According to r²SCAN, Se diffusion along the Σ5 (210)[001] symmetric tilt grain boundary in fcc Ag (remark: this method missed its lab check; may depend on the cell's width) has an activation energy in the easiest direction minus the bulk's of -0.46 eV and an activation energy in the easiest direction minus the bulk's, plus the segregation energy of -0.87 eV. At the r²SCAN level, W diffusion along the Σ13 (31-40)[0001] symmetric tilt grain boundary in hcp Ru (remark: this method missed its lab check; may depend on the cell's width) shows an activation energy in the easiest direction minus the bulk's of -2.24 eV and an activation energy in the easiest direction minus the bulk's, plus the segregation energy of -2.59 eV.